Computed values

We ran PBEsol on InGa2P3 (space group Cmc2_1, #36) (+1.2% biaxial strain in the (100) plane) and found that its average volume per atom is 22.1 Å3/atom.